When complex of one oxygen vacancy and 2 hydrogen atoms near the a-SiO₂/a-InGaZnO₄ interface (d_int = 2.2 Å (in a-InGaZnO₄, from interface #2)) is calculated with HSE06 (remark: one site in one model; a metastable level; the glass itself may hold the carrier; the passivant doesn't stay bonded at the defect; includes a wider rearrangement of the stack; an unsure charge correction; this method missed its lab check), the trap energy ET − EV for the +3/+2 transition, with respect to the a-InGaZnO₄ valence band is 1.99 eV.